Simulation summary

Compound  Space group  Case  Method  Remark  Result
InGaZnO4  P2/m  Mg on Zn's site next to interstitial F, Ga and Zn ordered in rows, charge -1, atom: Mg with 1 F at 1.91 Å and 5 O at 2.01 to 2.21 Å, part of the defect  PBEsol ΔSCF on r2SCAN geometries  such values missed their lab check, which had only other elements; the frozen core may make Mg's shifts 10 to 20% too large  Mg 2p BE shift referenced to the magnesium-on-zinc defect with charge 0 -0.40 eV
MgO  Fm-3m  B on Mg's site, charge +1, atom: Mg with 6 O at 2.00 to 2.17 Å and 1 B at 2.44 Å, 2.4 Å from the defect  HSE06 ΔSCF on r2SCAN geometries  such values missed their lab check, which had only other elements; the frozen core may make Mg's shifts 10 to 20% too large  Mg 2p XPS chemical shift relative to the defect-free host 0.78 eV
alpha-quartz SiO2  P3_221  pair made of an Al dopant on a Si site and a Mg dopant on a Si site, charge -1, atom: Mg with 4 O at 1.80 to 2.02 Å, part of the defect  HSE06 ΔSCF on r2SCAN geometries  such values missed their lab check, which had only other elements; the frozen core may make Mg's shifts 10 to 20% too large  Mg 2p BE shift referenced to the magnesium-on-silicon defect with charge -2 2.99 eV
ZnO  -  pair made of a Mg dopant on a Zn site and a Si dopant on a Zn site, charge +2, atom: Mg with 4 O at 1.94 to 2.06 Å, part of the defect  r2SCAN ΔSCF  such values missed their lab check, which had only other elements; the frozen core may make Mg's shifts 10 to 20% too large  Mg 2p BE shift referenced to the magnesium-on-zinc defect with charge 0 1.16 eV; initial-state component of the Mg 2p XPS chemical shift, referenced to magnesium substituting for zinc in the 0 charge state 1.11 eV; final-state component of the Mg 2p CLS (vs. Mg_Zn with q = 0) 0.05 eV